We ran harmonic transition-state theory on optB88-vdW//rev-vdW-DF2 on *NH₂N → *NHN + *H over Ru(0001) (remark: the same calculation in rev-vdW-DF2 missed its lab check on barriers) and found that its log10 k_fwd (s⁻¹) at 200 °C is 3.5, its log10 k_fwd (s⁻¹) at 300 °C is 5.3, its log10 k_fwd (s⁻¹) at 400 °C is 6.5 and its log10 of the reverse rate coefficient in s⁻¹ per surface site at 300 °C, for unit coverages of the reacting species is 4.0.
When an O atom (bonded to 3 Hf at 1.99 to 2.61 Å and 1 Ag at 2.35 Å; bonded to the added Ag; 1.2 Å into the amorphous HfO2 from the interface) at interstitial Ag (charge +1; 0.5 Å into the amorphous In3GaZn2O8 from the interface) in a stack of amorphous HfO2 on amorphous In3GaZn2O8 is calculated with r2SCAN ΔSCF on HSE06 geometries (remark: atoms' shifts narrowly missed their lab check; one small model of the interface; includes a wider rearrangement of the stack; atoms move off their sites), the defect-induced shift in the O 1s binding energy of the same atom is 0.31 eV.
When a surface Si atom (bonded to 4 N; 1.6 Å below the surface's top heavy atom; one of 9 alike) of β-Si3N4(0001) with 6.0 Si-H and 6.0 NH per nm² is calculated with r2SCAN on r2SCAN+rVV10 geometries, the ground-state partial charge on Si from Bader analysis is 3.09 e and the Bader charge on Si in the core-hole state, including the charge of the hole is 3.08 e.
We ran HSE06 on r2SCAN geometries on an O atom (bonded to 2 In and 2 Zn; 2.74 Å from the defect) at an O vacancy holding one H (charge +1; as H on metal; the missing O was bonded to 1 In and 3 Zn; nearest metals Zn at 1.9 Å, Zn at 2.0 Å, Zn at 2.2 Å, In at 2.4 Å and Zn at 3.0 Å) in a-InZnO (In:Zn = 1:1) (remark: such values missed their lab check; a learned potential made the glass; the sign means little, as η is near 1) and found that its oxygen-17 quadrupolar coupling C_Q is -2.59 MHz.
We ran HSE06 on a Ga dangling bond (backed by three N) with added Cl near the interface of SiO2 on the polar faces of GaN (depth 0.7 Å in the GaN, Ga-polar (0001) face against SiO₂, interface 1) (remark: one site in one model; a metastable level; a lower structure may be missing; the passivant also bonds to other atoms; this method missed its lab check) and found that its thermodynamic charge-state transition energy (+1/0) from the valence band top of GaN is 0.09 eV.
We ran ωB97M-V//ωB97X-D3(BJ) on the gas-phase dissociative ionization e⁻ + Si(OMe)3(OiPr) → Si(OMe)3⁺ + OiPr + 2 e⁻ (remark: not checked against measurements) and found that its thermochemical threshold Eth(0 K) is 11.42 eV.
When a Cl atom (in Cl3Hf; bonded to Hf; accepting an H bond from N; one of 3 alike) of the adsorbed product of the step N-H* + HfCl4 → N-HfCl3* + HCl on TiN(111), with a full layer of NH in the places of the next N (coverage 1.08 per nm²) is calculated with PBEsol ΔSCF on r2SCAN+rVV10 geometries (remark: its lab check passed, but had no case like this; an idealized termination; the product may have lower forms), the Fermi-referenced Cl 2p3/2 XPS binding energy calibrated to a single measured peak is 198.55 eV.
When the B_Si–Cᵢ complex in 4H-SiC (4H polytype, charge 0, spin 1/2, on the hexagonal site of Si, about Cs symmetry, nucleus: B with 3 C at 1.46 to 1.58 Å, part of the defect, 1.46 Å from the atom with the most spin) is calculated with DD-PBE0 on HSE06 geometries, the isotropic ¹¹B hyperfine coupling constant is -22.3 MHz, the ¹¹B anisotropic hyperfine constant b (A∥ = a + 2b) is -1.64 MHz, the boron-11 quadrupole coupling constant (QCC) is 5.25 MHz and the net spin within the atom's Voronoi cell is -0.003 electrons.